Simulation summary

Formula	Case	Theory	Remark	Result
SiMe3(OMe) adsorbed on W(110), with half a layer of O in threefold hollows (2×1)	coverage 0.88 per nm², intact	r2SCAN+rVV10	not checked against measurements; at best metastable, as a reacted form is lower in r2SCAN+rVV10	adsorbate binding energy E_b (more negative = stronger binding) -0.85 eV
gaseous Sn(SH)4	name: tetrakis(sulfanyl)tin	binary-encounter-Bethe (BEB) theory on Hartree-Fock orbitals with an ωB97M-V threshold	not checked against measurements	peak electron-impact total ionization cross section (TICS) 18.8 Å²; peak position of the electron-impact ionization cross section 62 eV